First-principles data

PBEsol ΔSCF on HSE06 geometries predicts that an O atom (bonded to 1 Al at 1.74 Å and 2 Hf at 1.99 to 2.76 Å; 3.2 Å from the defect's centre; 1.3 Å into the amorphous Al2O3 from the interface) at an O vacancy (charge -2; 0.5 Å into the amorphous Al2O3 from the interface) in a stack of a-HfO2/a-Al2O3 stack (remark: atoms' shifts narrowly missed their lab check; one small model of the interface) has an O 1s binding energy shift relative to the average inside the defect-free amorphous Al2O3 of -1.06 eV, an initial-state O 1s CLS vs. the mean line of the defect-free a-Al2O3 interior of -0.38 eV and a total minus initial-state O 1s BE shift, both measured from the mean line inside the amorphous Al2O3 with the defect absent of -0.68 eV.

r2SCAN+rVV10 predicts that the band of the bend of OH bonded to Ga and In (mixed with the bend of OH bonded to two Zn; the 3rd highest in wavenumber of 4 such; one mode per cell) at the reacting site before the step O-H* + O-WF5* → (O)2WF4* + HF (earlier: WF6 binds at O-H and loses F as HF) on a-InGaZnO4 with 6.9 surface OH sites per nm² (1.2 nm² supercell) (remark: such values missed their lab check in r2SCAN+rVV10; one small patch, and a learned potential made the glass) has a band position (harmonic approximation) of 843 1/cm and a harmonic wavenumber with deuterium substituted for hydrogen of 602 1/cm.

harmonic transition-state theory on optB88-vdW//rev-vdW-DF2 gives the reaction CH3CNCH3* → CH3CNCH2* + H* on Al/Cu-terminated θ-CuAl2(101) (remark: the same calculation in rev-vdW-DF2 missed its lab check on barriers) a base-10 logarithm of the forward reaction rate constant in s⁻¹ at 200 °C of 2.6, a base-10 logarithm of the forward reaction rate constant in s⁻¹ at 300 °C of 4.3, a base-10 logarithm of the forward reaction rate constant in s⁻¹ at 400 °C of 5.4 and a log10 kb (s⁻¹ per site, unit coverages) at 300 °C of 7.9.

r2SCAN meta-GGA predicts that Tc on Zr's site in monoclinic ZrO2 (space group P21/c) (net spin 2 μB at charge -3 and 1 μB at charge -4, in a metastable form at charge -4) (remark: one charge is never the lowest (negative U); the spin is unsure; one charge would lose its carrier to a band; from an extrapolated curve; such values missed their lab check) has a Franck–Condon energy EFC in final charge state -4, from the ground-state geometry of initial charge state -3 of 1.05 eV and a Huang–Rhys factor in charge state -4, starting from the geometry of charge state -3 of 34.

ωB97M-V without VV10//ωB97X-D3(BJ) predicts that gaseous Cr(CO)4(N2) (name: tetracarbonyl(dinitrogen)chromium) (remark: not checked against measurements) has a static electronic polarizability (αxx + αyy + αzz)/3 of 17.0 Å^3.

r2SCAN ΔSCF on r2SCAN+rVV10 geometries predicts that a surface Hf atom (bonded to 4 O and 2 H, and to Si of the adsorbate; 0.8 Å below the adsorbate-free surface's top heavy atom) beside intact adsorbed trisilylamine on clean (001) face of HfO2 in the monoclinic phase (at a coverage of 0.95/nm²) (remark: its lab check passed, but had no case like this; the surface is metastable, as it has a lower form; at best metastable, as a reacted form is lower; a bond of the surface opens; less sure for a transition metal in a compound) has a Hf 4f7/2 chemical shift referenced to the substrate's own Hf 4f7/2 line of -0.14 eV, an initial-state part of BE(Hf 4f7/2) − BE(substrate Hf 4f7/2) of -0.18 eV and a final-state (screening) contribution to the Hf 4f7/2 binding energy shift from the substrate line of 0.04 eV.

r2SCAN on HSE06 geometries gives Be on Si's site next to Ti on Si's site in 4H-SiC (space group P63mc) (4H polytype, charge -1, spin 1/2, on the hexagonal site of Si and the quasi-cubic site of Si, about C1 symmetry, nucleus: C with 4 Si at 1.88 to 1.90 Å, 2.96 Å from the atom with the most spin) (remark: in a test radical the isotropic part was over 25% off the all-electron value) an A_iso(¹³C) of 14.6 MHz and an axial component b of the carbon-13 hyperfine tensor (A∥ = a + 2b) of 4.84 MHz.

r2SCAN ΔSCF on HSE06 geometries predicts that an Al atom (bonded to 3 O at 1.77 to 1.79 Å and 1 N at 1.78 Å; bonded to the added N; 5.1 Å into the amorphous Al2O3 from the interface) at an O vacancy with added N (charge -1; 5.3 Å into the amorphous Al2O3 from the interface) in a stack of a-Al2O3/a-InGaZn4O7 stack (remark: atoms' shifts narrowly missed their lab check; one small model of the interface; the frozen core made Al's shifts 12% off in test molecules) has an Al 2p core-level shift (CLS) referenced to the same atom in the defect-free cell of -1.31 eV.